Crystal & System & Functional & Remark & ¹¹⁵In quadrupole coupling C_Q (eQV_zz/h) [MHz] \\
\hline
amorphous InGaZnO4 of low density (5.24 g/cm³) & In atom (bonded to 5 O; 3.79 Å from the defect) at an O vacancy (charge 0; the missing O was bonded to 2 Ga and 1 Zn; nearest metals Zn at 1.5 Å, Ga at 1.5 Å, Ga at 2.6 Å, In at 3.3 Å and In at 3.8 Å) & LAK on r²SCAN geometries & such values missed their lab check, which had only other elements; a learned potential made the glass; includes a lasting rearrangement of the glass & 241 \\